Simulation summary

Within r2SCAN+rVV10 shifted to the HSE06 gap, C6H6ClN (P21/c) is found to have a static index of refraction (electronic only) of 1.74, an ε_inf of 3.04, a refractive index at a wavelength of 589 nm of 1.78, an optical birefringence (λ → ∞) of 0.131, a birefringence at 589 nm of 0.147 and a V-number of 31.

Within DFT (r2SCAN), Hg2GeSiP4 (I-4, no. 82) is found to have an EFG V_zz (P) of -4.60 ×10²¹ V/m² and an asymmetry parameter η of the P EFG tensor of 0.96.

Within r2SCAN shifted to the HSE06 gap+SOC, the yttrium bismuth titanium oxide YBi7Ti6O24 (P1, no. 1) is found to have an index of refraction at 3° to the b-axis for a wavelength of 589 nm of 2.44, an index of refraction at 589 nm almost perpendicular to the ab-plane of 2.45 and a refractive index at 589 nm for light polarized at 3° to a of 2.50.

C8H7Br3N2O3 (P-1, no. 2) was studied in r2SCAN+rVV10, where its electron effective mass at 10° from the a axis equals 2.2 m₀, its electron effective mass along a direction 10° from [001] equals 4.6 m₀ and its electron effective mass m* along a direction tilted 4° from the reciprocal axis b* equals 22 m₀.